Computed values

- NiTeSe (P3m1): r²SCAN+SOC volume per atom 20.8 Å³/atom
- WPtAgAl (F-43m, no. 216): TM volume per atom 15.3 Å³/atom
- Ga3NAs2 (P3m1, no. 156), at 6 GPa: DFT (PBEsol) volume per atom 17.6 Å³/atom
- Y2CS (P63/mmc): DFT-LDA volume per atom 18.2 Å³/atom
- TlScF6 (R-3, no. 148), +2.4% uniaxial strain along [0001]: TM volume per atom 14.3 Å³/atom
- fergusonite lutetium niobate (C2/c, no. 15), +2% biaxial strain in the (001) plane: DFT (PBEsol) volume per atom 11.9 Å³/atom
- BaAu2Sb2 (P2_1/m, no. 11): DFT (r2SCAN) volume per atom 26.7 Å³/atom
- Mg3Hg5S5Te3 (P3m1): DFT (PBEsol) volume per atom 27.7 Å³/atom